Simulation summary

At the PBE0-D3(BJ)/SMD//B3LYP-D4 level, Ge–O bond cleavage in Ge(OH)3-OGe(OH)3 (a cluster model of GeO2) by H2PO4⁻ in aqueous solution (with 3 extra explicit water molecules and 1 M etchant, via an associative route) (remark: this method missed its lab check) shows a Gibbs energy change ΔG for forming the prereaction complex from the separated reactants at 25 °C of -22.8 kJ mol⁻¹, a ΔG‡(TS1) vs. separated reactants (Ge–O formation, 25 °C) of 5.0 kJ mol⁻¹, a ΔG of the first intermediate (adduct) vs. separated reactants at 25 °C of -8.8 kJ mol⁻¹, a relative free energy of the second transition structure (H transfer) at 25 °C, with the sum of the isolated reactants set to zero of 20.4 kJ mol⁻¹, a Gibbs free energy of the second intermediate (adduct) relative to the separated reactants at 25 °C of 17.2 kJ mol⁻¹ and a G_rel of the product complex (25 °C, reference: infinitely separated reactants) of -11.2 kJ mol⁻¹.

According to DFT-r2SCAN, the Frank partial of interstitial type in cubic BP (#216) (Burgers vector 1/3⟨111⟩, line along ⟨110⟩, fault plane (111), core structure: 5/7 ring, with every atom fourfold, dipole array with cores 16 Å apart) (remark: not checked against measurements) has a coefficient of ln(R/r_c) in the elastic energy per unit length of 0.687 eV/Å and a volume change per unit dislocation length, B/P core average of 2.0 Å³/Å.

According to DFT-r2SCAN, bulk Ge (Fd-3m) containing P_Ge defects at a site fraction of 1.56% (6.8×10²⁰ cm⁻³) (regularly spaced neutral dopants, constrained to the pristine r2SCAN cell, no SO coupling, CBM assigned to the L point) (remark: not checked against measurements) has a no. of mobile electrons per dopant atom of 1.

At the r²SCAN+rVV10 level, the reaction Hf-N + HF → Hf-F + H-N of one molecule with one Hf-N bond in glassy Hf2Si2O5N2 (at a typical Hf–N linkage of 2.21 Å, target Hf bonded to 5 O and 1 N, leaving N to 1 Si and 3 Hf, with Hf–N–X angles of 99°, 104° and 120°) (remark: this method missed its lab check on reaction energies; a learned potential made the glass; other bonds change too; the search is unsure in glasses with a metal; the molecule splits at another bond first; the attacked bond doesn't fully break) shows an energy change on reaction, starting from the free gas and the gas-free glass (negative when favoured) of -0.72 eV.

According to rev-vdW-DF2, silicon adatom on a free-standing trigonal-prismatic (2H) MoTe2 monolayer (remark: the same atoms are lower as another defect; not checked against measurements) has a binding energy of the free neutral atom to the sheet (positive if bound) of 1.37 eV.

At the ωB97M-V//PBE0-D3(BJ) level, the gas-phase reaction Hf(N(CH3)2)3Cp → HfH(N(CH3)2)2Cp + CH3NCH2 (remark: not checked against measurements) shows a molar reaction enthalpy at 298 K of 178.1 kJ mol⁻¹.

At the r²SCAN+rVV10 level, the reaction [CH3O3S]* + MoCl5 → Cl* + [CH3O3S]MoCl4 at a full inhibitor layer of methanesulfonic acid (bound by MeSO3H + NH2* → CH3SO3* + NH3; 3.4 per nm²) on amorphous Si3N4 surface with 4.3 NH2 nm⁻² and 4.3 NH nm⁻² (surface cell area 1.16 nm²) (remark: one patch of a glass that a learned potential made; the slab has a lower form) shows a transition-state Mo–O distance (reacting atoms) of 3.61 Å, a transition-state Cl–Si distance (reacting atoms) of 2.55 Å, a transition-state Mo–Cl distance (reacting atoms) of 2.46 Å and a transition-state O–Si distance (reacting atoms) of 1.93 Å.

According to LAK on r²SCAN geometries, a Zn atom (bonded to 4 O at 1.95 to 2.08 Å) (the higher in coupling of 2 such) in amorphous Ga-Zn mixed oxide with a molar Ga-to-Zn ratio of 1:1 (defect-free, melt-quenched sample 2) (remark: such values missed their lab check; a learned potential made the glass) has a ⁶⁷Zn NMR quadrupolar coupling parameter C_Q of 31.5 MHz.

According to HSE06-D3(BJ)//r²SCAN+rVV10, tetrakis(dimethylamido)hafnium adsorbed on a full inhibitor layer of aniline (bound by aniline + OH* → C6H6N* + H2O; 3.9 per nm²), less one molecule per cell, on non-crystalline Ta2O5 with 4.7 surface OH groups per square nanometer (surface cell area 1.27 nm²) (remark: not checked against measurements; one patch of a glass that a learned potential made; the slab has a lower form) has an adsorption energy for molecular (undissociated) adsorption, negative if favourable of -0.82 eV.

According to binary-encounter-Bethe (BEB) theory on Hartree-Fock orbitals with an ωB97M-V threshold, gaseous CpH (name: cyclopentadiene) (remark: not checked against measurements) has a Maxwellian electron-impact ionization rate coefficient at T_e = 2 eV of 4.2e-16 m³/s, a Maxwellian electron-impact ionization rate coefficient at T_e = 3 eV of 2.8e-15 m³/s, a Maxwellian electron-impact ionization rate coefficient at T_e = 5 eV of 1.6e-14 m³/s and a Maxwellian electron-impact ionization rate coefficient at T_e = 10 eV of 7.8e-14 m³/s.

According to DFT-r2SCAN, Al-doped InGaZnO4 (R3m, 11.1% of Zn sites substituted, 1.4×10²¹ cm⁻³) (crystalline, separate Ga and Zn layers, periodic dopants (q = 0), undoped r2SCAN cell, w/o SOC) (remark: not checked against measurements) has a v_doped/v_undoped (band velocity at the Fermi surface, supercell folding corrected) of 1, a spectral weight of the unfolded band at the Fermi surface of 99 %, a projection of the band onto Al atoms at the Fermi surface of 0.4 % and a projection of the pristine host band onto the atom the dopant replaces, at the Fermi surface of 0.8 %.

According to a collision-limit estimate on ωB97M-V//PBE0-D3(BJ) with Lindemann falloff, the gas-phase reaction AlBr2I → AlBrI + Br (remark: not checked against measurements) has a lg(k_upper / s⁻¹) at 300 °C, 100 Pa of N2 of -22.5.